HSEsol run on CuAgGa4As2Te4 [C222], 2 GPa finished: calculated bandgap energy = 0.80 eV
GLLB-SC run on BiTlF6 [Fm-3m], uniaxial [001] strain of +2.4%, laterally clamped (remark: doubtful: the differences between the cells may be largely numerical noise or rounding) finished: hole conductivity effective mass (directional harmonic mean) = 0.849 m0
HSEsol run on TaSe5 [Cmcm], (100) in-plane biaxial strain of -1% finished: calculated bandgap energy = 0.00 eV
LDA (VWN) run on TaPtSe2Te2 [P-3m1] finished: DOS within ~0.2 eV of EF = 0.437 states/eV per atom
r2SCAN run on TiSn [P63/mmc] finished: min. optical phonon freq. at Γ (imag. as negative) = 59.65 cm^-1
HSE06+D3 run on AuS2Cl [C2221] finished: calculated lowest direct bandgap = 1.901 eV
TM run on Ni4Sn [R-3m], on the lattice of Cu4Sn finished: total magnetic moment per atom = 0.41 μB per atom
rev-vdW-DF2 run on Bi3AsS2Te4 [R3m] finished: cell volume per atom = 29.7 Å^3/atom
MACE-MPA-0 (machine-learned potential) run on NaScTa2O6 [Fm-3m] finished: E_f = -2.64 eV/atom
BEEF-vdW run on IrCo2Pd2 [P4/n] finished: total magnetic moment per atom = 0.96 μB per atom
SevenNet-0 (machine-learned potential) run on TaNb5Mo6 [Immm], (100) in-plane biaxial strain of +3% finished: E(ε) − E(0) = 16.49 meV atom⁻¹, avg. in-plane stress (+ = tension) = 5.239 GPa
PBEsol run on CoNi2Sn3 [P-3m1] finished: DOS within ~0.2 eV of EF = 0.498 states/eV per atom, VRH shear modulus G = 20.15 GPa, Young's modulus (Voigt–Reuss–Hill average) = 57.54 GPa, elastic modulus C11 = 156.3 GPa, elastic modulus C12 = 120.3 GPa, elastic modulus C13 = 122.0 GPa
PET-OMAD-S (machine-learned potential) run on Cd6Se5Te [P-3m1] finished: E_f = -0.43 eV/atom
LC-ωPBE run on MgGa2S2Se2 [P1] finished: Debye temperature (elastic) = 287.3 K
PBEsol+DMFT run on Hf15Ru [Pm-3m] finished: largest persistent d-electron local moment in the paramagnet = 0.086 Bohr magnetons, largest instantaneous d-shell moment m_inst = 1.478 Bohr magnetons, quasiparticle mass renormalization = 1.002
MS-B86bl run on Ti2NbMn3 [P4/mmm], -2.25% uniaxial strain parallel to [001] finished: calculated bandgap energy = 0.00 eV